Relaxed structures from a DFT study of an adlayer of dmap on Al-terminated Ni2Al3(10-11)

They can include metastable forms and reference structures, such as a clean host or a free molecule. Learned potentials proposed many of the starting structures, and made any amorphous part.

A slab (Al96C40H96N8Ni48O8), relaxed in rev-vdW-DF2 with the first 80 atoms held:
296
Lattice="14.4624 0 0 -5.5086 13.3723 0 0 0 30" pbc="T T F"
Al 3.022 0.398 6
Al 11.372 2.069 6
Al 5.26 3.741 6
Al -0.852 5.412 6
Al 7.498 7.084 6
Al 1.386 8.755 6
Al 9.737 10.427 6
Al 3.625 12.099 6
Al 5.679 1.039 6.107
Al 8.526 1.554 6.054
Al -0.432 2.711 6.107
Al 2.414 3.226 6.054
Al 7.918 4.382 6.107
Al 10.764 4.897 6.054
Al 1.806 6.054 6.107
Al 4.652 6.569 6.054
Al 10.156 7.725 6.107
Al -1.46 8.24 6.054
Al 4.044 9.397 6.107
Al 6.891 9.912 6.054
Al -2.068 11.068 6.107
Al 0.779 11.583 6.054
Al 6.283 12.74 6.107
Al -5.333 13.255 6.054
Ni 1.365 1.507 7.418
Ni 9.716 3.178 7.418
Ni 3.604 4.85 7.418
Ni -2.508 6.521 7.418
Ni 5.842 8.193 7.418
Ni -0.27 9.864 7.418
Ni 8.081 11.536 7.418
Ni 1.969 13.207 7.418
Ni 10.133 0.478 7.528
Ni 4.022 2.149 7.528
Ni 12.372 3.821 7.528
Ni 6.26 5.492 7.528
Ni 0.148 7.164 7.528
Ni 8.498 8.835 7.528
Ni 2.386 10.507 7.528
Ni -3.725 12.178 7.528
Al 5.819 0.945 8.839
Al -0.292 2.617 8.839
Al 8.058 4.288 8.839
Al 1.946 5.96 8.839
Al 10.296 7.631 8.839
Al 4.184 9.303 8.839
Al -1.928 10.974 8.839
Al 6.423 12.646 8.839
Al 2.973 0.43 8.892
Al 8.477 1.587 8.946
Al 11.324 2.102 8.892
Al 2.365 3.258 8.946
Al 5.212 3.773 8.892
Al 10.716 4.929 8.946
Al -0.9 5.445 8.892
Al 4.604 6.601 8.946
Al 7.45 7.116 8.892
Al -1.508 8.273 8.946
Al 1.338 8.788 8.892
Al 6.843 9.944 8.946
Al 9.689 10.459 8.892
Al 0.73 11.616 8.946
Al 3.577 12.131 8.892
Al -5.381 13.287 8.946
Ni 10.275 0.383 10.257
Ni 4.163 2.054 10.257
Ni 12.514 3.726 10.257
Ni 6.402 5.397 10.257
Ni 0.29 7.069 10.257
Ni 8.64 8.74 10.257
Ni 2.529 10.412 10.257
Ni -3.583 12.083 10.257
Ni 12.932 1.025 10.366
Ni 6.82 2.696 10.366
Ni 0.708 4.368 10.366
Ni 9.058 6.04 10.366
Ni 2.946 7.711 10.366
Ni -3.166 9.383 10.366
Ni 5.185 11.054 10.366
Ni -0.927 12.726 10.366
Al 8.609 1.542 11.617
Al 10.819 4.852 11.623
Al 4.708 6.527 11.647
Al -1.392 8.204 11.637
Al -5.281 13.208 11.632
Al 2.885 0.474 11.686
Al -0.337 2.648 11.743
Al 2.493 3.179 11.707
Al 5.157 3.824 11.727
Al -0.956 5.478 11.731
Al 7.377 7.145 11.706
Al 1.259 8.829 11.704
Al 6.959 9.839 11.695
Al 9.611 10.52 11.67
Al -1.99 11.012 11.748
Al 0.872 11.529 11.679
Al 3.532 12.186 11.69
Al 5.761 1.008 11.754
Al 11.297 2.143 11.787
Al 7.992 4.335 11.816
Al 1.885 5.995 11.775
Al 10.202 7.693 11.796
Al 4.113 9.352 11.806
Al 6.348 12.654 11.769
Ni -0.772 12.639 13.139
Ni 1.897 13.251 13.117
Ni 13.086 0.87 13.164
Ni -2.583 6.619 13.164
Ni 3.125 7.593 13.245
Ni -2.945 9.264 13.241
Ni 7.965 11.57 13.24
Ni 1.267 1.607 13.29
Ni 7.045 2.549 13.287
Ni 9.641 3.222 13.28
Ni 0.877 4.266 13.28
Ni 3.492 4.875 13.275
Ni 9.284 5.892 13.291
Ni 5.787 8.243 13.272
Ni -0.357 10.01 13.276
Ni 5.385 10.86 13.31
Al 3.137 0.566 14.281
Al 8.923 1.218 14.291
Al 11.13 4.69 14.313
Al 7.6 7.12 14.313
Al 1.479 8.981 14.313
Al 9.715 10.339 14.256
Al 3.499 11.856 14.292
Al -4.987 13.017 14.338
Al 5.194 3.571 14.352
Al -0.847 5.448 14.382
Al 5.026 6.291 14.362
Al -1.101 8.068 14.388
Al 11.418 1.975 14.525
Al -0.519 2.688 14.534
Al 5.795 0.935 14.64
Al -2.105 11.148 14.61
Al 2.51 3.159 14.688
Al 1.838 6.113 14.659
Al 10.332 7.673 14.729
Al 7.15 9.766 14.661
Al 0.875 11.655 14.661
Al 6.282 12.648 14.685
Al 7.936 4.318 14.773
Al 4.161 9.205 14.782
O 12.783 2.191 15.97
O 0.65 13.04 16.022
O -2.011 11.574 16.322
O 2.119 6.037 16.4
O 6.227 12.684 16.448
O 7.844 4.025 16.528
O 10.767 7.844 16.451
O 4.181 8.808 16.508
H 10.225 5.182 16.675
H 7.959 7.758 16.724
H 1.154 1.365 16.847
N 2.348 3.13 16.841
H 0.355 3.828 16.78
H 9.48 9.523 16.834
N 7.385 9.79 16.837
H 3.285 13.33 16.764
H 2.912 1.085 16.886
H 7.913 1.529 16.864
H 10.275 3.067 16.854
H 8.945 11.236 16.906
H 5.927 5.825 16.989
H 6.205 8.051 17.022
H 1.619 8.302 17.003
H 1.757 10.086 16.968
H 4.428 2.882 17.072
H 3.85 4.576 17.087
H 11.921 5.577 17.102
H -0.577 9.586 17.12
H 10.699 1.357 17.15
H -0.451 6.218 17.17
H 5.396 10.293 17.157
C 8.036 0.53 17.323
C 2.104 1.729 17.262
C 12.383 2.654 17.29
H 12.609 3.732 17.348
C 7.223 8.379 17.256
H -3.02 10.026 17.27
C 8.737 10.215 17.254
C 3.635 3.557 17.423
C 1.253 3.977 17.403
C 10.876 5.646 17.438
C 1.191 13.178 17.358
C 10.901 2.394 17.453
C 1.553 5.468 17.542
C 2 9.181 17.543
C -2.287 10.82 17.494
C 10.528 7.101 17.633
C 6.358 10.547 17.604
C 7.698 4.789 17.716
H 8.399 5.64 17.707
C 3.498 9.073 17.718
C 6.477 12.054 17.669
H 4.69 0.391 17.784
H 1.317 12.153 17.75
C 6.295 5.338 17.905
H 9.461 7.183 17.913
C 0.268 6.161 18.004
C -0.994 10.17 17.955
H -3.756 12.273 17.999
H 7.497 12.321 18.023
H 3.845 10.046 18.126
C 5.684 0.552 18.231
H 13.028 0.824 18.184
H 5.907 1.644 18.165
H 5.615 4.519 18.163
H 3.731 7.009 18.215
H -0.27 10.944 18.248
H 8.425 0.7 18.336
H -0.226 2.105 18.308
H 7.407 8.291 18.344
H 2.076 1.669 18.365
C 13.156 1.894 18.381
H 1.03 3.607 18.42
H 10.753 5.085 18.374
H 2.286 5.575 18.368
H 0.479 7.178 18.352
H 8.819 10.173 18.357
H 10.63 2.494 18.513
H 3.586 3.519 18.529
H 1.496 9.237 18.518
C -2.91 11.788 18.514
H 4.46 12.198 18.461
H -2.053 7.534 18.555
H 6.382 10.159 18.642
H 9.066 3.49 18.727
H 6.279 6.071 18.726
C 3.9 7.975 18.715
H -2.169 12.579 18.744
H -0.195 5.607 18.834
C -3.118 7.683 18.793
H -1.131 9.484 18.8
C 5.479 12.498 18.752
H 10.998 0.21 18.902
H 7.372 3.042 18.945
C 8.072 3.904 18.918
H 4.995 8.06 18.91
H -3.305 8.772 18.866
H 12.462 4.268 19.468
H 9.134 12.048 19.524
N 5.605 0.111 19.627
N 12.66 2.177 19.733
N -3.424 11.173 19.748
H 5.717 12.017 19.714
H 2 12.586 19.818
H 3.724 1.01 19.905
H 8.956 7.282 20.036
N 3.162 7.991 19.978
N 11.052 7.024 20.073
C 12.91 3.544 20.162
N 8.097 4.606 20.21
H 3.354 5.914 20.243
H 2.999 10.091 20.156
H -0.462 3.769 20.251
C -4.543 11.929 20.284
C 1.368 13.33 20.322
H 13.008 0.216 20.409
H 7.456 0.904 20.414
C 4.725 1.005 20.364
H 5.098 2.053 20.382
H 5.995 4.667 20.418
H -1.527 10.519 20.435
H 10.182 4.522 20.478
H -1.384 6.736 20.56
H -4.243 12.946 20.627
C 13.216 1.253 20.706
C 9.821 7.543 20.662
C 3.376 9.226 20.719
H -0.143 1.367 20.821
C 3.539 6.848 20.795
H 9.855 8.648 20.795
C -2.418 11.042 20.798
H 4.457 9.404 20.941
C 9.262 4.224 20.998
C 6.889 4.42 21.001
C -2.302 7.143 21.01
H 4.616 6.867 21.084
H 9.487 11.4 21.15
H 9.298 3.129 21.209
H 12.457 3.706 21.151
H -2.094 12.031 21.188
H -2.095 8.191 21.32
H 1.166 12.959 21.339
H 4.621 0.66 21.404
H 6.782 3.373 21.369
H 9.659 7.078 21.645
H -2.841 10.467 21.637
H 12.755 1.432 21.689
H 2.938 6.832 21.717
H 2.834 9.181 21.675
H 6.916 5.084 21.88
H -2.527 6.563 21.92
H 9.24 4.749 21.966

A slab (Al96C40H96N8Ni48O8), relaxed in rev-vdW-DF2 with the first 80 atoms held:
296
Lattice="14.4624 0 0 -5.5086 13.3723 0 0 0 30" pbc="T T F"
Al 3.022 0.398 6
Al 11.372 2.069 6
Al 5.26 3.741 6
Al -0.852 5.412 6
Al 7.498 7.084 6
Al 1.386 8.755 6
Al 9.737 10.427 6
Al 3.625 12.099 6
Al 5.679 1.039 6.107
Al 8.526 1.554 6.054
Al -0.432 2.711 6.107
Al 2.414 3.226 6.054
Al 7.918 4.382 6.107
Al 10.764 4.897 6.054
Al 1.806 6.054 6.107
Al 4.652 6.569 6.054
Al 10.156 7.725 6.107
Al -1.46 8.24 6.054
Al 4.044 9.397 6.107
Al 6.891 9.912 6.054
Al -2.068 11.068 6.107
Al 0.779 11.583 6.054
Al 6.283 12.74 6.107
Al -5.333 13.255 6.054
Ni 1.365 1.507 7.418
Ni 9.716 3.178 7.418
Ni 3.604 4.85 7.418
Ni -2.508 6.521 7.418
Ni 5.842 8.193 7.418
Ni -0.27 9.864 7.418
Ni 8.081 11.536 7.418
Ni 1.969 13.207 7.418
Ni 10.133 0.478 7.528
Ni 4.022 2.149 7.528
Ni 12.372 3.821 7.528
Ni 6.26 5.492 7.528
Ni 0.148 7.164 7.528
Ni 8.498 8.835 7.528
Ni 2.386 10.507 7.528
Ni -3.725 12.178 7.528
Al 5.819 0.945 8.839
Al -0.292 2.617 8.839
Al 8.058 4.288 8.839
Al 1.946 5.96 8.839
Al 10.296 7.631 8.839
Al 4.184 9.303 8.839
Al -1.928 10.974 8.839
Al 6.423 12.646 8.839
Al 2.973 0.43 8.892
Al 8.477 1.587 8.946
Al 11.324 2.102 8.892
Al 2.365 3.258 8.946
Al 5.212 3.773 8.892
Al 10.716 4.929 8.946
Al -0.9 5.445 8.892
Al 4.604 6.601 8.946
Al 7.45 7.116 8.892
Al -1.508 8.273 8.946
Al 1.338 8.788 8.892
Al 6.843 9.944 8.946
Al 9.689 10.459 8.892
Al 0.73 11.616 8.946
Al 3.577 12.131 8.892
Al -5.381 13.287 8.946
Ni 10.275 0.383 10.257
Ni 4.163 2.054 10.257
Ni 12.514 3.726 10.257
Ni 6.402 5.397 10.257
Ni 0.29 7.069 10.257
Ni 8.64 8.74 10.257
Ni 2.529 10.412 10.257
Ni -3.583 12.083 10.257
Ni 12.932 1.025 10.366
Ni 6.82 2.696 10.366
Ni 0.708 4.368 10.366
Ni 9.058 6.04 10.366
Ni 2.946 7.711 10.366
Ni -3.166 9.383 10.366
Ni 5.185 11.054 10.366
Ni -0.927 12.726 10.366
Al 8.618 1.536 11.636
Al 10.818 4.851 11.63
Al 4.711 6.524 11.647
Al -1.399 8.209 11.633
Al -5.281 13.203 11.633
Al 2.883 0.473 11.683
Al 5.771 1.011 11.748
Al -0.339 2.647 11.746
Al 2.49 3.175 11.706
Al 5.155 3.822 11.724
Al -0.963 5.484 11.725
Al 7.378 7.147 11.701
Al 1.256 8.831 11.697
Al 6.959 9.841 11.688
Al 9.619 10.513 11.683
Al -1.987 11.009 11.742
Al 0.878 11.531 11.676
Al 3.542 12.178 11.714
Al 11.298 2.141 11.789
Al 7.992 4.338 11.823
Al 1.883 5.986 11.766
Al 10.2 7.698 11.803
Al 4.116 9.35 11.799
Al 6.351 12.652 11.763
Ni -0.768 12.648 13.119
Ni 1.901 13.254 13.12
Ni 13.082 0.87 13.167
Ni -2.595 6.63 13.184
Ni 3.103 7.587 13.218
Ni 7.974 11.563 13.212
Ni 1.267 1.602 13.297
Ni 7.057 2.559 13.296
Ni 9.65 3.213 13.285
Ni 0.871 4.255 13.276
Ni 3.488 4.875 13.27
Ni 9.28 5.902 13.29
Ni 5.783 8.238 13.256
Ni -2.943 9.264 13.259
Ni -0.354 10.018 13.262
Ni 5.387 10.859 13.318
Al 3.137 0.56 14.276
Al 5.224 3.62 14.348
Al 11.104 4.707 14.335
Al 7.562 7.078 14.31
Al 1.478 8.994 14.302
Al 9.728 10.364 14.283
Al 3.52 11.877 14.337
Al -4.998 13.017 14.348
Al 8.892 1.23 14.358
Al -0.865 5.43 14.369
Al 4.975 6.322 14.377
Al -1.073 8.061 14.358
Al 11.406 1.98 14.534
Al -0.514 2.673 14.542
Al 5.783 0.967 14.62
Al 1.807 6.102 14.64
Al 7.165 9.745 14.635
Al -2.097 11.172 14.582
Al 2.53 3.154 14.684
Al 0.876 11.676 14.662
Al 6.318 12.651 14.665
Al 8.002 4.3 14.801
Al 10.293 7.69 14.765
Al 4.143 9.181 14.751
O 12.739 2.251 15.96
O 0.751 13.127 15.992
O -1.889 11.637 16.29
O 2.066 5.917 16.377
O 4.124 8.58 16.431
O 6.639 12.66 16.405
O 10.578 7.888 16.514
O 8.068 4.054 16.562
H 1.363 1.226 16.833
N 2.405 3.09 16.84
H 0.377 3.668 16.779
H 7.963 7.781 16.767
H 1.654 9.612 16.759
N 7.256 9.767 16.779
H 5.247 10.313 16.785
H 3.136 1.103 16.916
H 10.323 5.157 16.88
H 5.881 5.533 16.917
H 6.17 7.957 16.896
H -0.441 9.829 16.937
H 8.706 11.302 16.944
H 10.334 3.162 16.984
H -0.514 6.023 17.029
H -1.859 8.769 16.985
H 9.352 9.615 16.953
H 4.482 2.946 17.072
H 3.835 4.616 17.076
H 11.977 5.808 17.078
H 1.7 7.861 17.089
H 10.648 1.433 17.192
C 7.141 8.355 17.214
C 2.265 1.677 17.268
C 12.423 2.611 17.338
C 8.543 10.275 17.299
H -3.316 10.555 17.334
H 6.398 1.977 17.437
C 3.664 3.592 17.419
C 1.263 3.864 17.405
C 6.125 10.498 17.409
C -2.258 10.868 17.424
H 4.179 12.447 17.372
C 0.612 13.205 17.425
C 10.936 2.433 17.541
H 12.706 3.671 17.484
C 1.486 5.371 17.523
C 10.982 5.748 17.538
C 1.971 8.844 17.481
C -1.368 9.62 17.48
H 8.294 5.826 17.602
C 3.471 8.912 17.646
C 6.277 11.989 17.58
H -0.466 13.273 17.643
H 7.886 1.06 17.658
C 7.781 4.857 17.702
C 10.445 7.15 17.718
H 0.665 11.079 17.653
H 2.254 11.865 17.837
C 6.821 1.089 17.948
C 6.301 5.127 17.85
C 0.148 6.011 17.909
H 3.737 9.947 17.937
H 12.998 0.67 18.037
H -0.158 1.833 18.006
H 9.379 7.099 18.002
H 5.792 4.188 18.096
C 1.179 11.954 18.051
H 0.273 7.045 18.245
C 4.946 12.47 18.164
C 13.25 1.708 18.28
H 7.22 8.302 18.315
H 7.071 12.175 18.337
H 2.214 1.626 18.371
H 1.062 3.477 18.419
H 2.193 5.538 18.366
H 4.748 7.342 18.386
H 1.445 9.03 18.431
H 5.934 10.054 18.404
H 8.527 10.256 18.404
H -2.259 12.788 18.424
H 10.521 0.117 18.548
H 3.616 3.563 18.524
H 11.065 5.23 18.504
H -1.112 9.323 18.507
H 10.672 2.52 18.604
H -4.67 12.291 18.585
H -0.351 5.451 18.712
H 6.126 5.843 18.664
C -2.158 11.723 18.708
H -2.239 7.608 18.849
C 3.967 7.995 18.791
H 9.409 4.081 18.855
C 11.149 7.829 18.905
H -3.44 8.928 18.857
H 7.914 3.131 18.988
C 8.325 4.157 18.963
H 4.625 11.819 18.994
H 3.139 7.328 19.136
H 1.039 11.952 19.142
H -1.16 11.601 19.15
H 4.684 1.671 19.339
N 6.742 1.281 19.391
C -4.331 12.227 19.628
H 8.766 0.875 19.732
N 13.13 1.901 19.728
N -3.157 11.37 19.724
H -0.413 3.787 19.81
H 8.643 7.786 19.876
N 4.522 8.732 19.929
C 5.431 1.201 19.994
H 12.271 3.868 19.992
H 2.988 10.181 19.971
H -4.126 13.264 19.983
H 12.234 0.044 20.113
H 5.093 0.162 20.204
C 7.792 0.732 20.22
C -1.285 3.261 20.22
N 8.065 4.851 20.242
N 10.668 7.309 20.188
H 9.307 11.821 20.237
H 5.972 4.471 20.257
H 6.061 7.344 20.311
H 11.118 1.421 20.377
C 12.178 1.086 20.454
H 2.175 13.022 20.457
C 9.438 7.962 20.612
C 3.489 9.47 20.643
H 10.1 5.059 20.733
H 9.57 9.061 20.744
C 5.229 7.838 20.834
C 6.843 4.423 20.919
H -1.876 6.847 20.906
H 5.43 1.742 20.956
H 2.71 8.794 21.07
C -2.626 11.397 21.077
H 7.814 1.272 21.183
C 9.18 4.641 21.162
C -2.778 7.392 21.224
H -1.754 10.732 21.155
H -1.174 3.245 21.316
H 6.922 3.382 21.303
H 4.567 7.044 21.253
H 9.332 3.562 21.401
H -2.317 12.419 21.401
H 12.439 1.104 21.526
H -2.482 8.437 21.468
H 3.942 10.039 21.468
H 9.096 7.532 21.565
H 5.645 8.414 21.675
H 6.656 5.084 21.78
H -3.392 11.04 21.783
H 8.977 5.162 22.111
H 11.309 6.926 22.149

A slab (Al96C40H96N8Ni48O8), relaxed in rev-vdW-DF2 with the first 80 atoms held:
296
Lattice="14.4624 0 0 -5.5086 13.3723 0 0 0 30" pbc="T T F"
Al 3.022 0.398 6
Al 11.372 2.069 6
Al 5.26 3.741 6
Al -0.852 5.412 6
Al 7.498 7.084 6
Al 1.386 8.755 6
Al 9.737 10.427 6
Al 3.625 12.099 6
Al 5.679 1.039 6.107
Al 8.526 1.554 6.054
Al -0.432 2.711 6.107
Al 2.414 3.226 6.054
Al 7.918 4.382 6.107
Al 10.764 4.897 6.054
Al 1.806 6.054 6.107
Al 4.652 6.569 6.054
Al 10.156 7.725 6.107
Al -1.46 8.24 6.054
Al 4.044 9.397 6.107
Al 6.891 9.912 6.054
Al -2.068 11.068 6.107
Al 0.779 11.583 6.054
Al 6.283 12.74 6.107
Al -5.333 13.255 6.054
Ni 1.365 1.507 7.418
Ni 9.716 3.178 7.418
Ni 3.604 4.85 7.418
Ni -2.508 6.521 7.418
Ni 5.842 8.193 7.418
Ni -0.27 9.864 7.418
Ni 8.081 11.536 7.418
Ni 1.969 13.207 7.418
Ni 10.133 0.478 7.528
Ni 4.022 2.149 7.528
Ni 12.372 3.821 7.528
Ni 6.26 5.492 7.528
Ni 0.148 7.164 7.528
Ni 8.498 8.835 7.528
Ni 2.386 10.507 7.528
Ni -3.725 12.178 7.528
Al 5.819 0.945 8.839
Al -0.292 2.617 8.839
Al 8.058 4.288 8.839
Al 1.946 5.96 8.839
Al 10.296 7.631 8.839
Al 4.184 9.303 8.839
Al -1.928 10.974 8.839
Al 6.423 12.646 8.839
Al 2.973 0.43 8.892
Al 8.477 1.587 8.946
Al 11.324 2.102 8.892
Al 2.365 3.258 8.946
Al 5.212 3.773 8.892
Al 10.716 4.929 8.946
Al -0.9 5.445 8.892
Al 4.604 6.601 8.946
Al 7.45 7.116 8.892
Al -1.508 8.273 8.946
Al 1.338 8.788 8.892
Al 6.843 9.944 8.946
Al 9.689 10.459 8.892
Al 0.73 11.616 8.946
Al 3.577 12.131 8.892
Al -5.381 13.287 8.946
Ni 10.275 0.383 10.257
Ni 4.163 2.054 10.257
Ni 12.514 3.726 10.257
Ni 6.402 5.397 10.257
Ni 0.29 7.069 10.257
Ni 8.64 8.74 10.257
Ni 2.529 10.412 10.257
Ni -3.583 12.083 10.257
Ni 12.932 1.025 10.366
Ni 6.82 2.696 10.366
Ni 0.708 4.368 10.366
Ni 9.058 6.04 10.366
Ni 2.946 7.711 10.366
Ni -3.166 9.383 10.366
Ni 5.185 11.054 10.366
Ni -0.927 12.726 10.366
Al 8.614 1.543 11.631
Al 10.819 4.85 11.624
Al 4.708 6.53 11.647
Al -1.39 8.203 11.632
Al -5.281 13.208 11.642
Al 2.884 0.476 11.682
Al -0.339 2.647 11.747
Al 2.493 3.179 11.704
Al 5.156 3.825 11.722
Al -0.955 5.478 11.727
Al 7.377 7.145 11.706
Al 1.262 8.824 11.708
Al 6.961 9.842 11.697
Al 9.61 10.521 11.673
Al -1.992 11.012 11.744
Al 0.87 11.526 11.672
Al 3.527 12.193 11.676
Al 5.765 1.011 11.753
Al 11.297 2.142 11.79
Al 7.991 4.336 11.819
Al 1.886 5.992 11.777
Al 10.205 7.692 11.792
Al 4.112 9.349 11.807
Al 6.348 12.654 11.77
Ni -0.774 12.638 13.123
Ni 1.896 13.251 13.115
Ni 13.079 0.87 13.175
Ni -2.579 6.616 13.159
Ni -2.943 9.262 13.233
Ni 1.268 1.604 13.294
Ni 7.054 2.552 13.297
Ni 9.64 3.222 13.284
Ni 0.883 4.255 13.282
Ni 3.499 4.877 13.272
Ni 9.284 5.897 13.285
Ni 3.123 7.587 13.255
Ni 5.79 8.25 13.274
Ni -0.357 9.998 13.255
Ni 5.38 10.862 13.301
Ni 7.962 11.577 13.258
Al 3.124 0.531 14.274
Al 8.901 1.224 14.335
Al 5.219 3.595 14.343
Al 11.123 4.695 14.318
Al 7.609 7.137 14.312
Al 1.487 8.991 14.32
Al 9.727 10.35 14.258
Al 3.486 11.85 14.269
Al -0.849 5.433 14.376
Al 5.029 6.301 14.358
Al -1.093 8.059 14.381
Al -4.997 13.025 14.362
Al 11.408 1.983 14.532
Al -0.518 2.678 14.543
Al 5.784 0.945 14.636
Al -2.089 11.132 14.609
Al 0.85 11.65 14.635
Al 2.55 3.139 14.674
Al 1.834 6.091 14.662
Al 10.338 7.678 14.716
Al 7.149 9.78 14.67
Al 6.245 12.652 14.685
Al 7.956 4.328 14.788
Al 4.166 9.203 14.791
O 12.763 2.179 15.982
O 0.678 13.045 15.987
O -1.82 11.492 16.322
O 2.071 5.964 16.404
O 10.803 7.863 16.429
O 5.977 12.629 16.442
O 4.216 8.806 16.518
O 7.934 4.098 16.555
H 0.437 3.679 16.717
H 10.204 5.199 16.686
H 7.957 7.776 16.725
N 2.466 3.102 16.821
H 9.514 9.506 16.802
H 3.234 1.123 16.894
H 1.457 1.226 16.874
H 10.3 3.079 16.921
H 5.931 5.855 16.924
H 1.641 9.775 16.895
N 7.42 9.814 16.856
H 9.015 11.228 16.908
H 2.544 11.525 16.885
H 4.56 3.056 16.995
H 6.213 8.096 17.039
H 3.833 4.684 17.054
H 11.912 5.587 17.081
H -0.505 6.035 17.134
H 1.727 7.996 17.057
H 10.728 1.372 17.209
H -0.687 9.295 17.228
C 8.792 10.206 17.245
C 2.369 1.693 17.27
C 12.423 2.673 17.309
H 12.649 3.753 17.338
C 7.238 8.405 17.269
H -3.005 10.073 17.264
H 5.452 10.285 17.34
H 3.224 13.109 17.295
C 3.718 3.647 17.379
C 1.302 3.858 17.379
C 10.873 5.671 17.427
C 1.048 13.014 17.381
H 7.274 1.68 17.477
C 10.939 2.41 17.514
C 1.515 5.362 17.54
C 1.993 8.95 17.53
C -2.201 10.794 17.494
C 2.423 12.395 17.547
H 8.388 5.804 17.643
C 10.543 7.131 17.614
C 6.505 12.107 17.63
H 5.52 1.488 17.679
C 7.735 4.919 17.702
C 3.492 9.012 17.718
C 6.449 10.589 17.67
H 7.547 12.467 17.769
H -0.246 1.644 17.925
C 6.305 5.396 17.851
H 9.478 7.234 17.889
H -3.584 12.342 17.949
H 0.285 12.4 17.887
C 6.496 1.058 17.961
C 0.19 5.98 17.989
C -1.001 10.012 18.003
H 5.671 4.54 18.103
H 3.75 10.013 18.122
H -0.156 10.685 18.199
H 3.845 6.972 18.253
H 8.894 10.15 18.345
H 2.366 1.655 18.374
C 13.276 1.976 18.386
H 1.047 3.459 18.373
H 10.758 5.13 18.375
H 2.232 5.507 18.376
H 0.343 6.997 18.371
H 7.429 8.305 18.354
H 3.703 3.585 18.485
H 1.481 9.018 18.5
C -2.768 11.828 18.484
H 10.656 2.519 18.569
H -2.042 7.502 18.566
H 2.57 12.046 18.578
H 12.76 1.062 18.734
H 6.237 6.13 18.666
C 3.958 7.957 18.735
H 6.588 10.263 18.721
H -1.992 12.596 18.69
H 10.914 0.215 18.834
H 9.172 3.809 18.848
H -0.268 5.364 18.779
C -3.103 7.706 18.773
H -3.246 8.801 18.808
H 5.043 8.106 18.938
H -1.206 9.446 18.917
H 4.755 11.942 18.92
C 5.682 12.531 18.863
H 7.509 3.197 18.956
C 8.125 4.112 18.952
N 6.616 1.19 19.406
H 8.715 1.223 19.379
H 9.248 12.134 19.403
N -0.84 2.833 19.531
H 11.914 4.075 19.573
H 4.553 1.004 19.724
N -3.319 11.258 19.723
H 6.258 12.347 19.785
C 7.892 0.892 20.027
H 0.882 1.706 19.967
H 8.935 7.495 20.011
N 3.205 7.952 19.989
N 11.012 7.113 20.07
H 2.926 10.041 20.145
C 5.504 0.682 20.177
C 12.477 3.399 20.227
N 7.97 4.827 20.235
C -4.481 11.987 20.208
H 5.861 4.641 20.283
H 3.481 5.889 20.274
H -0.021 12.946 20.261
H 2.534 13.187 20.254
C -0.014 2.094 20.471
H -1.43 10.673 20.484
H 11.781 2.622 20.623
H -1.452 6.71 20.586
C 9.815 7.738 20.625
H -4.209 12.985 20.617
H 10.024 4.956 20.669
H 9.918 8.845 20.692
C 3.351 9.204 20.718
C 3.621 6.835 20.821
C -2.351 11.17 20.808
H 13.913 1.226 20.922
C 6.732 4.492 20.932
H 4.419 9.444 20.94
H 7.966 1.437 20.984
C -2.342 7.198 21.012
H 9.497 11.419 21.019
H -1.626 3.993 21.081
C 9.098 4.578 21.124
H 4.694 6.9 21.12
H 5.55 1.088 21.202
H -2.081 12.176 21.204
H 0.306 2.76 21.288
H 6.714 3.435 21.284
H -2.066 8.244 21.276
H 9.22 3.497 21.371
H 9.623 7.344 21.633
H -2.78 10.588 21.639
H 3.011 6.801 21.736
H 2.81 9.138 21.674
H 6.619 5.146 21.811
H -2.61 6.677 21.945
H 8.942 5.114 22.073
